First-principles data

* InGeO3 (P-31m): PBEsol (remark: without LO-TO splitting) top zone-centre optical mode 739 cm^-1
* tetragonal UFeGa5 (I4/mmm, no. 139): LDA (remark: doubtful: the cells may differ in a second way, such as a distortion that only some of them made, so their differences needn't come from the stated change) magnetization M 0.01 μB/atom
* tetragonal MnRh2In (P4/mmm, no. 123), (001) biaxial strain, ε = -1%: PBEsol DOS near EF (about ±0.2 eV) 0.591 states/eV per atom, average Fermi velocity 2.588 10⁵ m/s, spin polarization near the Fermi level 71.76 %, largest single-site spin moment (m_max) 3.526 Bohr magnetons, E(ε) − E(0) 2.167 meV per atom, mean in-plane stress (negative in compression) -2.388 GPa
* rhombohedral LiN3 (R-3m, no. 166), +2.25% [0001]/[1-100] shear strain: LDA E(ε) − E(0) -0.454 meV per atom, shear stress -0.606 GPa
* monoclinic C6HF5O (Cc, no. 9), -2% uniaxial strain parallel to [100]: PBEsol0 computed E_gap 4.98 eV
* monoclinic Ag6Ge2O7 (P2_1, no. 4), +2% uniaxial strain parallel to [001]: HSE06 computed E_gap 1.16 eV
* rhombohedral HgGa4As4S (R3m, no. 160): PBEsol atomic volume 23.2 Å3/atom
* monoclinic SnMoS4 (P2/m, no. 10): r²SCAN+rVV10 ρ 4.544 g/cc, average nearest-neighbor distance ⟨dNN⟩ 2.442 Å, cell parameter a 5.625 Å, lattice parameter b 3.457 Å, lattice parameter c 6.447 Å, ∠(a, c) of the conventional cell 91.71 degrees
* monoclinic InMoW2Se3 (P2_1/m, no. 11): SevenNet-0 (machine-learned potential) arithmetic mean of the Voigt and Reuss shear moduli 13.56 GPa, Young's modulus E in the Hill approximation 35.05 GPa, Poisson's ratio (Hill) 0.292, polycrystalline longitudinal sound velocity 2.313 km s⁻¹, speed of sound (shear waves, polycrystal) 1.253 km s⁻¹, Debye temperature from elastic wave velocities 147.7 K
* cubic Ru6CoAu (Pm-3, no. 200), in the Ru6CoCu lattice: PBEsol (remark: doubtful) magnetization M 0.14 μB/atom
* Nb3MoSe2Te6 (P3m1), -0.5% uniaxial strain along [1-100]: r²SCAN+rVV10 cell parameter a 3.579 Å, lattice parameter c 27.53 Å, ρ 7.035 g/cc, average nearest-neighbor distance ⟨dNN⟩ 2.729 Å, minimum first-shell distance around Te 2.725 Å, longest Te bond length in the first coordination shell 2.788 Å
* orthorhombic Sn3GaN (Cmcm, no. 63): PBEsol (remark: without LO-TO splitting) top zone-centre optical mode 212 cm^-1
* hexagonal Mo3Co2Ni (P-6m2, no. 187): r2SCAN formation energy per atom 0.30 eV per atom
* Na2Li2TiS2O2 (C2/m), at 16 GPa: r2SCAN atomic volume 11.5 Å3/atom
* CsAsO2 (P3121): r2SCAN electron band mass 0.86 m0
* tetragonal VMo8 (I4/mmm, no. 139), (001) biaxial strain, ε = +2.4%: PET-OMat-S (machine-learned potential) atomic volume 16.0 Å3/atom
* orthorhombic Ca4PbBi2O2 (Pmm2, no. 25): HSE06 computed E_gap 0.97 eV
* monoclinic K2Ga2As3 (P2_1/c, no. 14), +0.75% uniaxial strain parallel to [100]: PBEsol (remark: without LO-TO splitting) top zone-centre optical mode 251 cm^-1
* trigonal V2CrS4Se2 (P3m1, no. 156): rev-vdW-DF2 cell parameter a 3.169 Å, lattice parameter c 18.70 Å, ρ 4.492 g/cc, average nearest-neighbor distance ⟨dNN⟩ 2.374 Å
* monoclinic SnGeS2Se2 (Cm, no. 8), (100) plane strained biaxially by +2%, remaining dimensions unchanged: rev-vdW-DF2 direction-averaged hole mass mh (harmonic mean) 0.746 m0, E(ε) − E(0) 7.972 meV per atom, mean in-plane stress (negative in compression) 2.759 GPa
* C7H6As2 (P21): r²SCAN+D3(BJ) (remark: doubtful) direction-averaged hole mass mh (harmonic mean) 2.264 m0
* triclinic Zn4HgSeTe4 (P1, no. 1), (001) biaxial strain, ε = +1.6%: HSE06 atomic volume 29.4 Å3/atom
* tetragonal LaBi2O4I (P4/mmm, no. 123): BEEF-vdW arithmetic mean of the Voigt and Reuss shear moduli 29.38 GPa, Young's modulus E in the Hill approximation 75.39 GPa, elastic stiffness constant C11 133.6 GPa, elastic stiffness constant C12 61.71 GPa, elastic stiffness constant C13 26.32 GPa
* tetragonal C8H32N4O16P4 (I-4, no. 82), pressure: 4 GPa: r²SCAN+D3(BJ) electron band mass 1.17 m0